Computed values

r²SCAN gives tetragonal Cr₂TiO₆ in P4₂/mnm, #136 a maximum local moment m_max of 1.80 μB, a saturation magnetic polarisation Js of 0.53 T, an absolute spin polarisation at the Fermi level of 100 % and a FM stabilisation energy against the most favourable competing order of 53.4 meV per magnetic atom.
r²SCAN predicts that tetragonal BaSrRh₄As₄ in P4/mmm, #123 has a total magnetic moment per atom of 0.00 μB per atom.
HSE06 predicts that tetragonal SrMgFeH₅ in I4/mmm, #139 has a computed direct gap Eg^dir of 1.82 eV.
r²SCAN predicts that hexagonal ScZr₃Ni₁₂ in P6̄m2, #187 has a cell volume per atom of 12.7 Å^3/atom.
r²SCAN+rVV10 gives B2 ScCu in Pm-3m an upper edge of the occupied d band of -0.27 eV.
r²SCAN gives orthorhombic La₂MnAs₂Te in Pmmn, #59 an E_form of -1.40 eV/atom.
r²SCAN predicts that Heusler Pd2ZrAl in Fm-3m has a G of 8 GPa and an E-modulus of 22 GPa.
r²SCAN predicts that orthorhombic PdPt₂Zn in Cmmm, #65 has an E_form of -0.35 eV/atom.